DFT results

compound	space group	case	method	energy of substitution [eV]
Ti$_{4}$HfC$_{2}$N$_{3}$	R3m, rhombohedral	substitutional niobium impurity at the titanium site (NbTi) (site 3 of 4), 1 out of 16	MACE-MPA-0 (machine-learned potential)	0.97
Ta$_{3}$B$_{4}$	Immm, orthorhombic	substitutional tin impurity at the tantalum site (SnTa) (7-fold site), 1 out of 15	GGA-PBEsol	5.10